First-principles data

Y2Pd3Au2 (space group C2/m, No. 12) | DFT (r2SCAN) | volume per atom: 18.8 Å³ per atom